Simulation summary

* fluorinated wurtzite ZnO(10-10), with 11.9 F per nm², surface Zn atom (bonded to 3 O and F; 2.6 Å below the surface's top heavy atom; one of 4 alike): r2SCAN ΔSCF on r2SCAN+rVV10 geometries (remark: its lab check passed, but had no case like this; the surface is metastable, as it has a lower form; its calibration, in a metal, may not carry over) core-level Zn 2p3/2 binding energy (from the vacuum level, calibrated to one measured line) 1027.94 eV
* a-InGaZnO4 with OH coverage of 6.9 nm⁻², surface Zn atom (bonded to 4 O; 2.6 Å below the adsorbate-free surface's top heavy atom) beside intact adsorbed ZrCl4, at a coverage of 0.86/nm²: PBEsol ΔSCF on r2SCAN+rVV10 geometries (remark: its lab check passed, but had no case like this; one small patch, and a learned potential made the glass; the surface is metastable, as it has a lower form; its calibration, in a metal, may not carry over; a bond of the surface opens) core-level Zn 2p3/2 binding energy (from the vacuum level of the adsorbate-free surface, calibrated to one measured line) 1025.64 eV